Calculated properties

Calculations on Gd₂Si₂O₇ (C2/m, #12) (biaxial ε∥ = +1.5%, (100) plane) with MACE-MPA-0 (machine-learned potential) yield a lowest zone-center optical phonon frequency (negative if imaginary) of 74.65 1/cm.
With HSEsol, we obtain for BaRu₂Sb₂ (I4/mmm, #139) a lowest zone-center optical phonon frequency (negative if imaginary) of 93.28 1/cm.
With DFT (LDA), we obtain for SrAg₂S₂ (P3̄m1, #164) a lowest zone-center optical phonon frequency (negative if imaginary) of 66.48 1/cm.
Calculations on Ca₂Rh₃Pd (R3̄m, #166) (at the lattice parameters of Ca₂Rh₃Ni) with PET-OMat-S (machine-learned potential) yield a lowest zone-center optical phonon frequency (negative if imaginary) of 92.91 1/cm.
With optB88-vdW, we obtain for GaAuBi₂ (R3m, #160) a lowest zone-center optical phonon frequency (negative if imaginary) of 38.92 1/cm.
Calculations on ordered Ta₀.₅Nb₀.₅P (Pmm2, #25) with hybrid DFT (HSE06) yield a lowest zone-center optical phonon frequency (negative if imaginary) of 84.52 1/cm.
Calculations on ordered Sr₀.₅Ca₀.₅O₂ (C2, #5) (biaxial ε∥ = -3%, (001) plane) with DFT (r2SCAN) yield a lowest zone-center optical phonon frequency (negative if imaginary) of 131.6 1/cm, an orientation-averaged phonon thermal conductivity at 300 K of 5.318 W m-1 K-1 and an isotopically pure lattice thermal conductivity κ_pure at 300 K, averaged over x, y and z of 5.334 W m-1 K-1.
With PET-MAD-S 1.6 (machine-learned potential), we obtain for Pt4Si (I4/m) a lowest zone-center optical phonon frequency (negative if imaginary) of -156.8 1/cm.
Calculations on spinel CdIn₂O₄ with DFT (r2SCAN) yield a lowest zone-center optical phonon frequency (negative if imaginary) of 86.53 1/cm, a mean high-frequency relative permittivity of 4.376, a polarization-averaged long-wavelength refractive index of 2.092 and a Δn (ne − no) of 0.000.
With MACE-MPA-0 (machine-learned potential), we obtain for BaRuRhP₂ (I4̄m2, #119) a lowest zone-center optical phonon frequency (negative if imaginary) of 66.54 1/cm.
Experimentally, MgO (Fm-3m) has a refractive index of 1.7 (approximate). Experimentally, MgO (phase not stated) has an electronic permittivity of 2.95 (square of refractive index, labelled sodium D line). Calculations on MgO (P4₂/mnm, #136) with SOGGA yield a lowest zone-center optical phonon frequency (negative if imaginary) of 101.4 1/cm, a mean high-frequency relative permittivity of 2.984, a polarization-averaged long-wavelength refractive index of 1.727 and a Δn (ne − no) of -0.019.
With PET-OMat-S (machine-learned potential), we obtain for HfSn₂SiO₈ (I4̄m2, #119) a lowest zone-center optical phonon frequency (negative if imaginary) of 78.61 1/cm.
With HSE06+D3, we obtain for AsSeCl (P3m1, #156) (biaxial ε∥ = -1.5%, (0001) plane) a lowest zone-center optical phonon frequency (negative if imaginary) of 98.63 1/cm.
Calculations on Zr₂Ir₃Cd₂ (R3̄m, #166) with hybrid DFT (HSE06) yield a lowest zone-center optical phonon frequency (negative if imaginary) of 75.88 1/cm.
With DFT (PBEsol), we obtain for Ca₃Ga₂Sb₄ (C2/c, #15) a lowest zone-center optical phonon frequency (negative if imaginary) of 44.43 1/cm.
Calculations on Sr4TeSe3 (R-3m) with r2SCAN+D3(BJ) yield a lowest zone-center optical phonon frequency (negative if imaginary) of 58.78 1/cm, a mean high-frequency relative permittivity of 4.931, a polarization-averaged long-wavelength refractive index of 2.221 and a Δn (ne − no) of -0.007.